Calculated properties

Q: What does r²SCAN give for amorphous aluminum silicon boron oxynitride (Al0.37Si0.33B0.3O1.13N0.357) (remark: a learned potential made the glass)?
A: The dielectric constant κ (static) is 5.93.

Task: estimate the r²SCAN with HSE06's shift result for amorphous Al64Hf26Y10 oxide (remark: a learned potential made the glass).
Answer: calculated optical band gap (Tauc) 5.82 eV and index of refraction (n) for 633 nm light 1.823

Q: What does r²SCAN+rVV10 give for amorphous Se0.41As0.35Sb0.24 (remark: a learned potential made the glass)?
A: The density (d) is 4.969 g/cc, the elastic modulus is 17.4 GPa, the mean coordination number is 2.65, the mean bond length is 2.566 Å and the formation energy is -0.0485 eV atom⁻¹.

Task: estimate the r²SCAN with HSE06's shift result for amorphous silicon boron oxynitride (Si0.92B0.08O0.621N0.893) (remark: a learned potential made the glass).
Answer: calculated optical band gap (Tauc) 4.69 eV and index of refraction (n) for 633 nm light 1.825